Relaxed structures from a DFT study of a free-standing 0.46 nm diameter [110] nanowire of Nb3Al (Pm-3n); 7 atoms per repeat

They can include metastable forms, forms that only their symmetry keeps from distorting, and reference structures, such as a clean host or a free molecule. Many lattices were held, and may come from another functional.

A wire (2 Al and 5 Nb atoms), relaxed in PBEsol:
7
Lattice="7.3608 0 0 0 15.7 0 0 -7.85 13.5966" pbc="T F F"
Nb 5.533 4.211 5.573
Nb 6.252 2.099 6.727
Al 3.631 2.561 6.786
Nb 1.081 3.508 6.809
Al 0.025 5.897 6.77
Nb 2.778 5.054 6.905
Nb 5.576 4.145 8.016

A wire (2 Al and 5 Nb atoms), relaxed in r2SCAN:
7
Lattice="7.3608 0 0 0 15.7 0 0 -7.85 13.5966" pbc="T F F"
Nb 5.57 4.149 5.564
Nb 6.253 2.066 6.798
Al 3.629 2.58 6.798
Nb 1.082 3.53 6.798
Nb 2.75 5.087 6.798
Al 7.349 5.915 6.798
Nb 5.57 4.148 8.033

A wire (2 Al and 5 Nb atoms, net moment 3 μB), relaxed in r2SCAN:
7
Lattice="7.3608 0 0 0 15.7 0 0 -7.85 13.5966" pbc="T F F"
Nb 5.586 4.182 5.565
Nb 6.214 2.036 6.798
Al 3.597 2.596 6.798
Nb 0.953 3.493 6.798
Nb 2.85 5.086 6.798
Al 0.056 5.902 6.798
Nb 5.586 4.182 8.032
